DFT results

Q: What does LDA give for a (0001) film of Co3Pd (about 8 Å thick, with Ni for the outermost Pd)?
A: The work function is 5.1 eV.

Task: estimate the vdW-DF-cx result for the (11-20) surface of rhombohedral Ta₂NbWC₃ [R3m] (4.6 Å thick film).
Answer: work function 3.8 eV

Task: estimate the PBEsol result for the (11-20) surface of MgLaNi2P2 [P-3m1] (5.9 Å film).
Answer: work function 3.8 eV

Q: What does r²SCAN+SOC give for the (110) surface of Rh8Sn [I4/mmm] (11.5 Å film)?
A: The work function is 4.9 eV.

Task: estimate the r²SCAN+rVV10+SOC result for the (100) surface of tetragonal Hf₆MoAl [I4/mmm] (11.3 Å thick film).
Answer: work function 4.2 eV

Task: estimate the MS-PBEl result for the (101) surface of tetragonal YbPb [P4/mmm] (13.8 Å thick film).
Answer: work function 3.4 eV

Task: estimate the PBEsol result for the (100) surface of monoclinic Ta₅Pt [C2/m] (19.3 Å thick film).
Answer: work function 4.3 eV

Task: estimate the WC result for the (100) surface of TiCu3 [Pmmn] (8.5 Å film).
Answer: work function 4.4 eV